DFT results

Formula, Functional, TS C···N distance (bond cleavage) [angstrom], Magnitude of the imaginary frequency at the transition state in the rigid-slab approximation [1/cm], net adsorbate charge at the transition state from Bader analysis [e], Change in forward activation energy on including zero-point energy [eV]
the reaction CN* → C* + N* on Co/Si-terminated CoSi2(110), rev-vdW-DF2, 2.11, 258, -3.24, -0.03
the reaction CH2N* → CH2* + N* on Mo/Si-terminated tetragonal MoSi2(110), rev-vdW-DF2, 2.21, 365, -2.07, -0.10